Computed values

compound & symmetry & functional & energy of formation [eV/atom] \\
\hline
NiGe & Pm-3m & r2SCAN meta-GGA & 0.04 \\
Y8GeSi7O28 & Cm & r2SCAN0 & -3.49 \\
ScTa3O9 & C2/c & r2SCAN+rVV10 & -3.06 \\
MgZn4Se5 & I-4 & r2SCAN+rVV10 & -0.94 \\
NiGa2Te4 & P-3m1 & r2SCAN+rVV10 & -0.31 \\
Ni5CuSi3 & P6_3/mcm & r2SCAN meta-GGA & -0.42 \\
Sr24Hf6O35Se & P1 & r2SCAN meta-GGA & -3.16 \\
BaAc8Ir4 & C2/m & r2SCAN meta-GGA & -0.61 \\